Mg₄CdTe₅ in #119 / HSE / theoretical smallest valence-to-conduction band gap at the same k-point 2.795 eV
Ga₂NAs in #115, strained +3% in shear between [110] and [001] / r²SCAN (remark: without LO-TO splitting) / highest optical phonon frequency at Γ 522 1/cm